formula	case	theory	remark	result
wurtzite AlN with 16.7% B on the cation sublattice	(0001) film at -1% biaxial strain, one quasi-random Al40B8N48 cell, single domain	r²SCAN	not checked against measurements; functionals disagree widely	stress-form piezoelectric constant (e33) 0.59 C m⁻²
wurtzite AlN with Si on 6.25% of the cation sites and compensating vacancies on 2.08% of the cation sites	(0001) film at +2% biaxial strain, one quasi-random Al44Si3N48 cell, single domain	r2SCAN+rVV10	not checked against measurements	stress-form piezoelectric constant (e33) 1.91 C m⁻²; stress-form piezoelectric constant (e31) -0.47 C m⁻²; stress-form piezoelectric constant (e15) -0.19 C m⁻²; e31,f -1.09 C m⁻²
Al0.67Sc0.33N (wurtzite), Mg content 4.17% and Ti content 4.17% of cation sites	stress-free, one quasi-random Al28Sc16Ti2Mg2N48 cell, single domain	LDA	not checked against measurements	stress-form piezoelectric constant (e33) 3.17 C m⁻²; stress-form piezoelectric constant (e31) -0.81 C m⁻²; stress-form piezoelectric constant (e15) -0.23 C m⁻²; e31,f -3.64 C m⁻²
wurtzite AlN with Sc on 25% of the cation sites, with the dopants filling whole columns along c	stress-free, Al36Sc12N48 cell, single domain	r²SCAN	-	stress-form piezoelectric constant (e33) 2.13 C m⁻²; stress-form piezoelectric constant (e31) -0.69 C m⁻²; stress-form piezoelectric constant (e15) -0.26 C m⁻²; e31,f -1.69 C m⁻²
GaN (wurtzite), Sr content 12.5% and Zr content 12.5% of cation sites	stress-free, one quasi-random Ga36Sr6Zr6N48 cell, single domain	r²SCAN	not checked against measurements	stress-form piezoelectric constant (e33) 0.90 C m⁻²; stress-form piezoelectric constant (e31) -0.42 C m⁻²; stress-form piezoelectric constant (e15) -0.28 C m⁻²; e31,f -0.79 C m⁻²
wurtzite Zn0.67Mg0.33O:Zr with 2.08% cation-site substitution and 2.08% of cation sites vacant for charge compensation	stress-free, one quasi-random Zn30Mg16ZrO48 cell, single domain	GGA-PBEsol	not checked against measurements	stress-form piezoelectric constant (e33) 1.74 C m⁻²; stress-form piezoelectric constant (e31) -0.57 C m⁻²; stress-form piezoelectric constant (e15) -0.40 C m⁻²; e31,f -1.77 C m⁻²
wurtzite Al0.67Sc0.33N:Si with 6.25% cation-site substitution and 2.08% of cation sites vacant for charge compensation	stress-free, one quasi-random Al28Sc16Si3N48 cell, single domain	HSE	not checked against measurements	stress-form piezoelectric constant (e33) 2.38 C m⁻²; stress-form piezoelectric constant (e31) -0.62 C m⁻²; stress-form piezoelectric constant (e15) -0.30 C m⁻²; e31,f -2.07 C m⁻²
AlN (wurtzite), Ca content 12.5% and Ti content 12.5% of cation sites	stress-free, one quasi-random Al36Ca6Ti6N48 cell, single domain	r2SCAN+rVV10	not checked against measurements	stress-form piezoelectric constant (e33) 1.68 C m⁻²; stress-form piezoelectric constant (e31) -0.53 C m⁻²; stress-form piezoelectric constant (e15) -0.29 C m⁻²; e31,f -1.27 C m⁻²